First-principles data

We ran r²SCAN on Ge_As (site 1 of 2) in In₆P₂As₃Sb (Pmm2) (1 in 6) and found that its a is 4.301 Å, its b lattice parameter is 12.93 Å, its lattice constant c is 6.161 Å, its mean distance between the dopant and its 4 nearest neighbours is 2.614 Å and its volume change per atom is -0.132 %.
We ran HSE06 on the ScHfAg(0 0 1) surface (Pnma) (6.0 Å film) and found that its work function φ is 3.61 eV.